Computed values

* TiZnNa<sub>2</sub>O<sub>4</sub> (P2<sub>1</sub>, #4): r2SCAN ΔH<sub>f</sub> -2.4 eV atom⁻¹
* PtPdI<sub>4</sub> (C222<sub>1</sub>, #20): HSE06+D3 ΔH<sub>f</sub> -0.2 eV atom⁻¹
* TaAgTl<sub>2</sub>S<sub>4</sub> (C2/c, #15): r2SCAN+rVV10 ΔH<sub>f</sub> -0.7 eV atom⁻¹
* YRhB4 (Pbam): r2SCAN ΔH<sub>f</sub> -0.7 eV atom⁻¹
* Mn4Ni2In (P4/mmm): r2SCAN ΔH<sub>f</sub> 0.0 eV atom⁻¹
* LiO3 (Imm2): r2SCAN ΔH<sub>f</sub> -0.7 eV atom⁻¹
* RuKO<sub>3</sub> (R-3, #148): r2SCANh ΔH<sub>f</sub> -1.4 eV atom⁻¹
* LuBiB<sub>2</sub>O<sub>6</sub> (P2<sub>1</sub>, #4): r2SCAN ΔH<sub>f</sub> -2.6 eV atom⁻¹
* Dy<sub>4</sub>O<sub>7</sub>BCl (P2<sub>1</sub>/c, #14): r2SCAN+rVV10 ΔH<sub>f</sub> -3.7 eV atom⁻¹
* WBeN<sub>2</sub> (P6<sub>3</sub>mc, #186): r2SCANh ΔH<sub>f</sub> -0.9 eV atom⁻¹
* BaCu<sub>2</sub>CdC<sub>4</sub>N<sub>4</sub> (P4/mmm, #123): r2SCAN ΔH<sub>f</sub> 0.0 eV atom⁻¹
* BiRaLi (P6<sub>3</sub>/mmc, #194): r2SCAN+rVV10 ΔH<sub>f</sub> -0.9 eV atom⁻¹